## Sr3La4C14 [Immm, orthorhombic]
r2SCAN results
633 nm reflectivity contrast between light polarizations: 33 points
avg. imaginary dielectric constant from band-to-band transitions (800–2500 nm): 2.3
⟨σ_abs⟩/V over the 700–1350 nm band for a small sphere in H₂O: 43.1 μm² per μm³
⟨σ_abs⟩/V over the 400–700 nm band for a small sphere in H₂O: 15.6 μm² per μm³

## Li15Mg9Pd11AgSn12 [P3m1, trigonal], wavelength: 633, thickness: 10
PBEsol results
633 nm reflectivity contrast between light polarizations: 1 points
CIELAB a* − b*: 30